Q: What does GGA-PBEsol give for the (111) surface plane of cubic CuAl3 (No. 221) (9.0 Å film)?
A: The work function is 4.10 eV.

Q: What does GGA-PBEsol give for the (001) surface of TiGeSi (C2/c) (6.5 Å film)?
A: The work function is 4.01 eV.

Task: estimate the GGA-PBEsol result for the (100) surface plane of orthorhombic Sr2Ca2Bi2O (No. 44) (12.0 Å film) (remark: doubtful).
Answer: work function 3.20 eV

Task: estimate the GGA-PBE result for the (110) surface plane of cubic PtNiSi (No. 216) (9.8 Å film).
Answer: work function 5.03 eV